Q: What does optB88-vdW give for tetragonal Al2 Po1 S4 (I4/m)?
A: The formation energy is -1.08 eV per atom.

Q: What does r2SCAN give for cubic intermetallic MgScRh₄ (F-43m)?
A: The formation energy is -0.53 eV per atom.

Task: estimate the PBEsol result for tetragonal intermetallic Hf₂Sn (I4/mcm).
Answer: formation energy -0.35 eV per atom

Task: estimate the PET-OMat-S (machine-learned potential) result for tetragonal ZrCrN (zirconium chromium nitride) (P4/nmm).
Answer: formation energy -1.11 eV per atom

Task: estimate the r2SCAN+D3(BJ) result for tetragonal Br1 Cl3 Cs1 Mg1 Rb1 (I4mm) (remark: doubtful: it includes the strain energy of another functional's geometry).
Answer: formation energy -2.28 eV per atom

Task: estimate the PET-OMat-S (machine-learned potential) result for tetragonal B7 N1 Sb6 (I-4m2).
Answer: formation energy 0.57 eV per atom

Q: What does PBEsol give for triclinic Hf₂Zr₄Ga₃O₃ (hafnium zirconium gallium oxide) (P1)?
A: The formation energy is -1.48 eV per atom.

Q: What does PBEsol give for orthorhombic intermetallic Ca₂Bi₃ (Immm)?
A: The formation energy is -0.66 eV per atom.

Q: What does PBEsol+D3(BJ)-ATM give for cubic CsTaF₆ (cesium tantalum fluoride) (Fm-3m)?
A: The formation energy is -3.24 eV per atom.

Task: estimate the PBEsol result for rhombohedral CuAlTe₂ (copper aluminum telluride) (R3m).
Answer: formation energy -0.23 eV per atom

Q: What does HSE06 give for monoclinic intermetallic NiAl₇ (C2/m) (remark: doubtful: it includes the strain energy of another functional's geometry)?
A: The formation energy is -0.11 eV per atom.

Task: estimate the r2SCAN result for tetragonal Br1 Cl1 I2 La4 O4 (I4mm) (remark: doubtful: it relaxed to a cell whose proportions differ from the given one's by over 8%).
Answer: formation energy -3.28 eV per atom

Q: What does HSE06 give for monoclinic As5 B3 Ga1 In1 (Cm)?
A: The formation energy is -0.02 eV per atom.

Q: What does HSE06 give for rhombohedral intermetallic SrNi₃ (R-3m) (remark: doubtful: the cells may be in different spin or electronic states, so their differences needn't come from the stated change)?
A: The formation energy is 0.09 eV per atom.

Q: What does r2SCAN give for monoclinic ordered ScAl₀.₇₅Ga₀.₂₅ (Cm)?
A: The formation energy is -0.50 eV per atom.

Task: estimate the AM05 result for trigonal BaLa₂O₃ (barium lanthanum oxide) (P-3m1).
Answer: formation energy -2.84 eV per atom